Computed values

In3AlSb4 [R3m, No. 160], P substituting for Sb (site 4 of 4), 1/16 substitution / DD-r2SCANH / calculated widest gap near the Fermi level 0.569 eV / calculated gap between filled and empty levels 0.569 eV
Y2CN2O2 [P6_3/mmc, No. 194] / PBE0 / calculated widest gap near the Fermi level 5.917 eV / calculated gap between filled and empty levels 5.917 eV
Ga4Al3Sb7 [R3, No. 146], neutral vacant Ga site (site 1 of 2), supercell of 28 atoms / LDA / calculated widest gap near the Fermi level 0.434 eV / calculated gap between filled and empty levels 0.000 eV
VCdI4, neutral vacant vanadium site in a sheet, supercell of 36 atoms / HSE06 (remark: doubtful) / calculated widest gap near the Fermi level 1.344 eV
Zn2Mo3O8 [P6_3mc, No. 186], Pb substituting for Zn (6-fold site), 1/4 substitution / LDA (remark: doubtful: this method may have relaxed the cell to another structure than the given one) / calculated widest gap near the Fermi level 0.659 eV / calculated gap between filled and empty levels 0.659 eV [measured: undoped Zn2Mo3O8 (P63mc): band gap 1.9 eV]
YSc4AlN6 [Pmmm, No. 47] / HSE06 / calculated widest gap near the Fermi level 1.181 eV / calculated gap between filled and empty levels 1.181 eV
GeNO2 [Pm, No. 6], Ga substituting for Ge (site 2 of 2), 1/8 substitution / HISS / calculated widest gap near the Fermi level 3.783 eV / calculated gap between filled and empty levels 1.785 eV / net spin moment of the cell 1 μB / largest spin moment on one atom 0.773 μB
ScGeSbTe4 [Cm] / vdW-DF-cx / calculated widest gap near the Fermi level 0.226 eV / calculated gap between filled and empty levels 0.226 eV